DFT results

At the B3LYP-D4/C-PCM level, AlCl2(H2O)-AsH2 dissolved in water (initial state, bond at the dash not yet attacked) shows an Al–As_LG distance (LG: leaving group) of 2.432 Å.